Computed values

TASK predicts that V_Ge near the fully strained Si0.5Ge0.5/Si(001) heterointerface (0.7 Å from interface 1 on the Si0.5Ge0.5 side, at a site with 1 Ge and 3 Si nearest neighbours) (remark: one site in one model; shallow levels aren't counted; a nearby site is lower; a lower state of another sort isn't counted; includes a wider rearrangement of the stack) has a stable charge with the Fermi level at the VBM of Si0.5Ge0.5 of 0.00 e and a stable charge with the Fermi level at the CBM of Si0.5Ge0.5 of -2 e. r²SCAN-D4/SMD//B3LYP-D4 gives the aqueous oxidation of the Ga-Sb bond of GaCl2(H2O)-SbH2 (a cluster model of GaSb) by H2O2 (3 further explicit waters, etchant at 1 mol/L, multistep oxidation) (remark: this method missed its lab check; includes the metal's uptake of water; the metal may hold too few waters) a Gibbs energy of the reactant complex relative to the separated reactants (25 °C) of 0.7 kJ/mol, a Gibbs energy of the first transition state relative to the separated reactants (Sb-O forms, O-O breaks and 4 H transfers, 25 °C) of 48.8 kJ/mol, a Gibbs energy of the intermediate relative to the separated reactants (with the bond whole and no new group other than water on the metal after the oxidant has split, 25 °C) of -268.5 kJ/mol, a Gibbs energy of the second transition state relative to the separated reactants (Ga-O forms and Ga-Sb breaks, 25 °C) of -256.8 kJ/mol and a Gibbs energy of the product complex relative to the separated reactants (25 °C) of -347.0 kJ/mol. scalar-relativistic CCSD(T) predicts that an isolated pair of neutral Sc and Au atoms (lowest electronic state found, head-on collision, by centre-of-mass energy) (remark: not checked against measurements) has a distance of closest approach (at 1 eV) of 1.886 Å, a distance of closest approach (at 3 eV) of 1.791 Å, a distance of closest approach (at 10 eV) of 1.606 Å, a distance of closest approach (at 30 eV) of 1.369 Å and a distance of closest approach (at 100 eV) of 1.098 Å. HSE06 on r²SCAN geometries gives a Ga atom (bonded to 4 O; 2.86 Å from the defect) at interstitial H (charge -1; as H on metal; nearest metals In at 1.9 Å, In at 1.9 Å, Ga at 2.8 Å, Ga at 2.9 Å and In at 3.2 Å) in amorphous In-Ga-Zn oxide (In:Ga:Zn = 4:2:3) (remark: such values missed their lab check; a learned potential made the glass; usually not the lowest form at this charge) a quadrupole coupling C_Q of ⁷¹Ga of -16.9 MHz. r2SCAN predicts that a Zn atom (bonded to 5 O; 2.63 Å from the defect) at interstitial H (charge +1; as a hydroxyl; nearest metals Zn at 2.6 Å, Zn at 2.6 Å, In at 2.6 Å, Zn at 2.8 Å and Zn at 2.8 Å) in amorphous oxide with a metal composition of In:Ga:Zn = 5:1:6 (remark: not checked against measurements; a learned potential made the glass; includes a lasting rearrangement of the glass; without the cell's charged background, about 0.2 eV higher per unit of positive charge; with the core hole its sign may differ) has an initial-state Zn 1s binding-energy shift (relative to its element's mean in the defect-free film) of -0.01 eV and an initial-state Zn 1s binding-energy shift (relative to the same atom without the defect) of 0.07 eV. ωB97M-V/SMD//B3LYP-D4 predicts that the second TS of hydrolytic Ge–Si bond scission by H2O in aqueous Ge(SiH3)2F-SiH3 (a molecular model of SiGe) (3 further explicit waters, in pure water, associative path; at this point: Ge-Si breaks and 2 H transfers) has a Ge-Si Wiberg bond order (bond to the leaving group) of 0.03, an intrinsic atomic orbital charge on the central Ge of 0.88 e and an intrinsic atomic orbital charge on the leaving Si of -0.18 e. transition-state theory on rev-vdW-DF2//r²SCAN+rVV10 predicts that the reaction Mo(CO)6 → Mo(CO)5* + CO* at a full inhibitor layer of trimethylamine (bound by NMe3 → C3H8N* + ½ H2; 3.3 per nm²), less one molecule per cell, on clean Mo(110) (1.54 nm² slab cell, gas phase at 10 Pa) (remark: not checked against measurements; from a constrained structure, not a true saddle; the inhibitors move aside, over an unknown barrier; with estimated vibrations) has a log10 of the net rate per site in s⁻¹, ignoring competing reactions (150 °C) of 4.2, a log10 of the net rate per site in s⁻¹, ignoring competing reactions (250 °C) of 4.2 and a log10 of the net rate per site in s⁻¹, ignoring competing reactions (350 °C) of 4.1. r²SCAN+rVV10 gives an O atom (bonded to C) of gaseous formaldehyde (HCHO) (isolated gas-phase molecule) a bond length O-C of 1.20 Å.